transition-state theory with Eckart tunneling on ωB97M-V//ωB97X-D3(BJ) run on gas-phase protolysis WHCp2(OH) + H2O → WCp2(OH)2 + H2 (remark: this method missed its lab check on rates) finished: base-10 logarithm of the limiting high-pressure rate constant k∞ in cm³ molecule⁻¹ s⁻¹ at 100 °C = -39.2, base-10 logarithm of the limiting high-pressure rate constant k∞ in cm³ molecule⁻¹ s⁻¹ at 200 °C = -33.7, base-10 logarithm of the limiting high-pressure rate constant k∞ in cm³ molecule⁻¹ s⁻¹ at 300 °C = -30.0, base-10 logarithm of the limiting high-pressure rate constant k∞ in cm³ molecule⁻¹ s⁻¹ at 400 °C = -27.4
r2SCAN run on amorphous In-Ga-Zn-O (In:Ga:Zn = 2:1:3), Zn atom (bonded to 5 O; 3.04 Å from the defect) at interstitial H (charge -1; as H on metal; nearest metals Zn at 1.7 Å, Zn at 1.7 Å, Zn at 2.6 Å, Zn at 2.7 Å and Zn at 3.0 Å) (remark: not checked against measurements; a learned potential made the glass; usually not the lowest form at this charge; includes a lasting rearrangement of the glass; without the cell's charged background, about 0.2 eV higher per unit of positive charge; with the core hole its sign may differ) finished: Zn 1s BE shift (initial state only) vs. mean Zn BE of the defect-free film = 0.04 eV, Zn 1s binding energy shift without final-state effects, relative to the same atom in the absence of the defect = -0.08 eV
HSE06 run on O_i point defect near the interface of a-Al₂O₃ on a-In₃GaZn₂O₈, 2.3 Å into the amorphous Al2O3 from interface 1, bonded to 2 O at charge +2, bonded to 1 Al + 1 In + 1 Zn at charge -2 (remark: one site in one model; the defect moves or rebonds away from this site; its depth differs with its charge; this method missed its lab check) finished: (+1/0) charge transition level above the a-In₃GaZn₂O₈ VBM = 1.07 eV, EC − Et (+1/0, a-In₃GaZn₂O₈) = 1.19 eV, (+1/0) charge transition level above the a-Al₂O₃ VBM = 0.89 eV, EC − Et (+1/0, a-Al₂O₃) = 4.54 eV, (0/-2) charge transition level above the a-In₃GaZn₂O₈ VBM = 1.89 eV, EC − Et (0/-2, a-In₃GaZn₂O₈) = 0.37 eV
harmonic transition-state theory on RPBE//rev-vdW-DF2 run on reaction SiH3Cl* → SiH2Cl* + H* on Si-terminated PtSi(011) (axes b < a < c) precovered with 3.8 CH3 per nm², 1.58 nm² cell finished: log10 of the reverse rate constant in s⁻¹ at 300 °C, per site at unit coverages = 1.0